Sm3NiSi2 (space group Pnma, no. 62)
functional: PBEsol
formation energy: -0.71 eV/atom

Ho6Mn23 (space group Fm-3m, no. 225)
functional: r2SCAN
formation energy: -0.11 eV/atom